First-principles data

crystal & space group & system & method & remark & result \\
\hline
4H-silicon carbide & - & H$_\text{i}$–Al$_\text{Si}$ center, 4H polytype, charge 0, Cs symmetry, local vibrational mode: the 2nd highest of 4, a bend or wag of H across its bond to C & DFT-r2SCAN & - & share of the mode's kinetic energy (on the defect's H) 0.88; share of the mode's kinetic energy (on a C 1.10 Å from the defect's H) 0.09; share of the mode's kinetic energy (on the defect's Al) 0.03; angle of the motion from the c axis (for the defect's H) 62 degrees \\
Cu (copper) & Fm$\bar{3}$m & complex of an interstitial C atom and a substitutional Cl_Cu defect, supercell size: 108 sites & DFT-r2SCAN & not checked against measurements; only an order of magnitude, with no vibrational entropy & log10 of the equilibrium pairing constant (the pairs' concentration over the product of the lone atoms', all per host atom, in dilute solution at 100 °C) 4.0; log10 of the equilibrium pairing constant (the pairs' concentration over the product of the lone atoms', all per host atom, in dilute solution at 400 °C) 2.7 \\
amorphous In-Ga-Zn-O (In:Ga:Zn = 1:2:1) & - & In atom (bonded to 5 O at 2.08 to 2.28 Å), melt-quench model no. 1, without defects & LAK on r²SCAN geometries & such values missed their lab check, which had only other elements; a learned potential made the glass & quadrupole coupling C_Q of ¹¹⁵In 222 MHz \\
H interstitial in an amorphous In-Zn mixed oxide (In:Zn = 2:1 by moles of metal) & - & q = +1, O–H group with O–In = 2.25, 2.29, 2.32 Å and H···O = 2.13 Å to the next O & DFT-r2SCAN & a learned potential made the glass; this method's wavenumbers just missed their lab check & harmonic O-H stretch wavenumber 3618 cm-1; O-H bond length 0.971 Å; Bader charge of H 0.58 e \\
NiSi2 & Fm-3m & free-standing 0.62 nm thick (111) film, 6 atomic layers, both faces Si-terminated and cut 0.78 Å above the next Ni layer & RPBE on rescaled r²SCAN geometries & not checked against measurements & excess energy over the bulk crystal (0 K) 0.247 eV/atom; excess energy per nominal surface area (0 K) 0.91 J/m² \\
gaseous GaCl2I & - & name: dichloroiodogallium & CCSD(T)//ωB97X-D3(BJ) & not checked against measurements; probably a little low, as the bonds to iodine come out too short & vertical electron affinity 0.60 eV; anion vertical detachment energy 3.09 eV \\
RuAl & Pm-3m & randomly placed S atoms on Al sites, 6.1 per 100 lattice sites, or 12% of the Al sites & DFT-PBEsol & - & density 8.15 g/cm³; volume change from the perfect crystal with as many sites (uncertain by 0.5 points or more) -0.6 % \\
dissociation of adsorbed SiH$_{2}$ into adsorbed SiH and H on Rh(111) & - & - & optB88-vdW//rev-vdW-DF2 & not checked against measurements; a bond is so stretched that an adsorbate may be little more than its pieces & reaction energy (each species adsorbed separately) -0.60 eV \\
reaction Ti(CH3CH(CH3)O)3(NH2)* + H* → Ti(CH3CH(CH3)O)2(NH2)* + CH3CH(CH3)OH* on N/Ti-terminated TiN(100) & - & - & harmonic transition-state theory on rev-vdW-DF2 & this method missed its lab check on barriers; the saddle is only one stage's, and another may be higher; DFT didn't follow the whole path & log10 of the forward rate constant in s⁻¹ (200 °C, per site at unit coverages) -6.9; log10 of the forward rate constant in s⁻¹ (300 °C, per site at unit coverages) -3.2; log10 of the forward rate constant in s⁻¹ (400 °C, per site at unit coverages) -0.6; log10 of the backward rate constant in s⁻¹ (300 °C, per site at unit coverages) 10.0 \\
V_O with added H near the a-HfO$_{2}$/a-In$_{2}$O$_{3}$ interface & - & 0.6 Å from interface 1 on the amorphous In$_{2}$O$_{3}$ side & DFT-HSE06 & one site in one model; the passivant doesn't stay bonded at the defect & net spin moment (charge state +3) 0.00 μB; length of the H atom's shortest bond, to O (charge state +3) 0.978 Å; intrinsic atomic orbital (IAO) charge of the H atom (charge state +3) 0.39 e \\
Al(CH$_{3}$) adsorbed on Al/Co-terminated CoAl(110) & - & simulation cell of 0.91 nm² in the surface plane & rev-vdW-DF2 & at best metastable in rev-vdW-DF2; a forced packing, past saturation & work function (11.0 per nm²) 3.66 eV \\
β-ZrF$_{4}$ (100) surface & - & ligand transfer F* + Al(CH3)3 → CH3* + AlF(CH3)2, which hands CH3 to a top Zr atom (originally bonded to 6 F), lateral cell area of 1.54 nm² & transition-state theory on rev-vdW-DF2//r²SCAN+rVV10 & r2SCAN+rVV10 missed its lab check on barriers; a higher saddle may lie on the way; a lower path may exist; the products lie above the transition state & log10 of the rate constant of crossing the barrier in s⁻¹ (from the adsorbed state, 150 °C) 11.4; log10 of the rate constant of crossing the barrier in s⁻¹ (from the adsorbed state, 250 °C) 11.8; log10 of the rate constant of crossing the barrier in s⁻¹ (from the adsorbed state, 350 °C) 12.0 \\